{"formula": "Si-doped Co(0001) with 0.25 ML Si substituted in the surface layer", "xc": "RPBE", "remark": "the added element's arrangement is assumed", "Co d-band center relative to EF, topmost layer [eV]": -1.38}